Computed values

According to DFT (PBE), calcium magnesium boride (CaMgB₈) (space group Pmn2₁) (under biaxial strain of -1.5% in the (001) plane, other dimensions fixed) has a total energy per atom referenced to zero strain of 5.263 meV/atom and an average of the two in-plane principal stresses (tension taken as positive) of -5.946 GPa.
At the SevenNet-0 (machine-learned potential) level, RuNi intermetallic (space group R3̄m) (ε_biax = +1% in the (0001) plane) shows a total energy per atom referenced to zero strain of 3.637 meV/atom and an average of the two in-plane principal stresses (tension taken as positive) of 4.572 GPa.
According to PET-OMat-S (machine-learned potential), ordered Ba₀.₅Ca₀.₅ReH₉ (space group P3̄m1) (uniaxially strained by +2.4% along [0001]) has a total energy per atom referenced to zero strain of 1.011 meV/atom and a stress along the uniaxial loading direction (positive for tension) of 1.508 GPa.
At the MEAM (force field) level, Co₅Cu intermetallic (space group P6̄m2) (ε_biax = -1.5% in the (0001) plane) shows a total energy per atom referenced to zero strain of 5.779 meV/atom and an average of the two in-plane principal stresses (tension taken as positive) of -5.678 GPa.
According to PET-MAD-S 1.6 (machine-learned potential), ordered IrGe₀.₅Si₀.₅ (space group P2₁) (ε_biax = -0.75% in the (001) plane) has a total energy per atom referenced to zero strain of 1.125 meV/atom and an average of the two in-plane principal stresses (tension taken as positive) of -1.785 GPa.
At the PET-OMat-S (machine-learned potential) level, MnCoNi6 (space group P4/mmm) (-1.6% biaxial strain in the (001) plane) shows a total energy per atom referenced to zero strain of 4.406 meV/atom and an average of the two in-plane principal stresses (tension taken as positive) of -4.182 GPa.
According to DFT (PBEsol), ordered Hf₀.₅Zr₀.₅O₂ (space group P2₁) (under biaxial strain of +3% in the (010) plane, other dimensions fixed) has a total energy per atom referenced to zero strain of 28.44 meV/atom and an average of the two in-plane principal stresses (tension taken as positive) of 12.39 GPa.
At the DFT (LDA) level, strontium silver arsenide (SrAgAs) (space group P6₃/mmc) (uniaxially strained by -2.4% along [11̄00]) shows a total energy per atom referenced to zero strain of 5.248 meV/atom and a stress along the uniaxial loading direction (positive for tension) of -3.001 GPa.
At the MACE-MPA-0 (machine-learned potential) level, ordered Ba₀.₅Sr₀.₅ZrO₃ (space group R3m) (ε_biax = +0.75% in the (0001) plane) shows a total energy per atom referenced to zero strain of 1.402 meV/atom and an average of the two in-plane principal stresses (tension taken as positive) of 1.964 GPa.
At the PET-OMat-S (machine-learned potential) level, MnFe₅ intermetallic (space group P2/m) (under biaxial strain of +1% in the (010) plane, other dimensions fixed) shows a total energy per atom referenced to zero strain of 2.547 meV/atom and an average of the two in-plane principal stresses (tension taken as positive) of 3.562 GPa.
At the PET-OMAD-S (machine-learned potential) level, NiAs-type PtSb (space group P63/mmc) (+2% biaxial strain in the (11-20) plane, other dimensions held) shows a total energy per atom referenced to zero strain of 14.64 meV/atom and an average of the two in-plane principal stresses (tension taken as positive) of 5.429 GPa.
According to DFT (PBEsol), a 2D sheet of Sb₂Ge₃O₉ (uniaxial strain of +1.5% in the sheet plane, transverse to the shortest primitive vector) has a total energy per atom referenced to zero strain of 0.309 meV/atom and a uniaxial membrane stress (negative in compression) of 0.270 N/m.